Computed values

Rb3NiO6 (space group P-1, No. 2) by r²SCAN+U => density 3.41 g/cm³, energy above competing phases 31 meV/atom